Computed values

monoclinic HfO2, C_O-Ca_Hf, q = -1, S = 1/2, 3-fold coordinated O site with a mean Hf–O distance of 2.08 Å, approximate C1 symmetry by r2SCAN on HSE06 geometries => summed spin population Σρ(C) 0.71 electrons, summed spin population Σρ(Ca) 0.00 electrons, summed spin population Σρ(Hf) 0.07 electrons, summed spin population Σρ(O) 0.22 electrons